[a mean-field microkinetic model on rev-vdW-DF2 (worse than guessing on published processes)] thermally activated (plasma-free) ALD of CoSi on CoSi(100) exposing both Co and Si, half-cycles in the order Co(CH₂CHCH₂)(CO)₃, SiH₂I₂, doses: 10 Pa for 2 s then 100 Pa for 10 s, with 5 s purges (remark: this model missed its lab check; growth from the precursor alone may be false; the model has no sink for the precursor's carbon, so any that stays limits growth; some by-products' volatility is assumed; by-products leave only because the model's crowding weakens their binding; self-limited growth, off the film's composition, with solid C favoured): net Co growth per cycle (300 °C) = 8.1 atoms/nm², net Si growth per cycle (300 °C) = 16 atoms/nm²
[a mean-field microkinetic model on rev-vdW-DF2 (worse than guessing on published processes)] thermal ALD of CoSi2 on Si-terminated CoSi2(111) from Co(iPr-amd)2, then SiCl4, then H2, doses: 10 Pa for 2 s then 100 Pa for 10 s then 100 Pa for 10 s, with 5 s purges, iPr-amd: N,N'-diisopropylacetamidinate (remark: this model missed its lab check; growth from the precursor alone may be false; the precursor already loosens a ligand as it lands; the model has no sink for the precursor's carbon, so any that stays limits growth; saturation is unsure, as dense layers rebuild the surface; no growth of CoSi2, with solid C favoured; that may be false, as this functional puts deposition too far uphill; not yet steady): net Co growth per cycle (200 °C) = 0.0097 atoms/nm², net Si growth per cycle (200 °C) = 0.00 atoms/nm²